First-principles data

SrMg3SnN4 [Cm] was studied in r²SCAN, where its gap slope with pressure equals 31.6 meV/GPa, its calculated gap slope with log volume equals -3.35 eV, its calculated least direct gap slope with log volume equals -3.45 eV and its hydrostatic bulk modulus equals 106 GPa.
Eu11Zn6Sb12 [C2/m] was studied in r2SCAN+rVV10, where its nearest neighbours (Zn–Sb) equals 2.66 Å and its nearest neighbours (Eu–Sb) equals 3.13 Å.
Ba5Ta2O9Cl2 [P63/mmc] was studied in r²SCAN, where its shear modulus equals 21.5 GPa, its Young's modulus equals 57.1 GPa, its Poisson ratio equals 0.33, its density equals 5.45 g/cm³, its hydrostatic bulk modulus equals 55.2 GPa and its universal anisotropy index equals 1.9.
Within r²SCAN, CsNpBS4 [P21/m] is found to have a field gradient Vzz (Cs) of 7.75 ×10²¹ V/m², a field gradient's asymmetry (Cs) of 0.02, a quadrupole coupling size (Cs) of 0.643 MHz, a highest NQR line (Cs) of 0.138 MHz, a field gradient Vzz (B) of -0.20 ×10²¹ V/m² and a field gradient's asymmetry (B) of 0.77.
Within r²SCAN, YNi4Zn8 [I4/mmm] is found to have a shear modulus of 52.7 GPa, a Young's modulus of 139 GPa, a Poisson ratio of 0.32, a density of 7.89 g/cm³, a hydrostatic bulk modulus of 126 GPa and a universal anisotropy index of 1.1.
SrGeIrO6 [P-31c] was studied in r²SCAN, where its electron effective mass equals 2.20 m_e.
HfZr2IrCu2Al3 [Amm2] was studied in r²SCAN, where its interband ε2 (0.5 eV) equals 41, its interband ε2 (0.75 eV) equals 30, its interband ε2 (1 eV) equals 31, its interband ε2 (1.25 eV) equals 29, its interband ε2 (1.5 eV) equals 25 and its interband ε2 (2 eV) equals 21.
Ti3Co4Cu [R-3m] was studied in r²SCAN, where its field gradient Vzz (Cu) equals 1.64 ×10²¹ V/m², its field gradient's asymmetry (Cu) equals 0.48, its quadrupole coupling size (Cu) equals 8.74 MHz and its highest NQR line (Cu) equals 4.53 MHz.